First-principles data

Formula, Symmetry, Case, Method, Remark, Mean electron effective mass [m_e]
Sb4Se3Te3, "P2/m, No. 10", "nanosheet, number of layers: 2", rev-vdW-DF2, doubtful: the gap is so narrow that the bands may be inverted, 0.11
AlGaTeSe, P3m1, -, r2SCAN+D4, doubtful, 0.18
3R-molybdenum diselenide, "R3m, No. 160", "nanosheet, number of layers: 2", rVV10, doubtful, 0.58
In4Se3S, Pmn21, "sheet, 2 layers", RPBE+D3, -, 0.19